First-principles data

At the r²SCAN level, Mn substituting for C in 4H-SiC (Wyckoff 2a site, 4-fold coordinated by Si, mean neighbour distance 1.89 Å) shows an on-site magnetic moment of Mn in the 0 charge state, integrated over the PAW sphere of 1.14 μ_B.
According to r²SCAN, Mn on Y's site in YAl3N4 (space group Cm) (an ordered alloy) has an on-site magnetic moment of Mn in the 0 charge state, integrated over the PAW sphere of 3.58 μ_B and an on-site magnetic moment of Mn in the -1 charge state, integrated over the PAW sphere of 4.20 μ_B.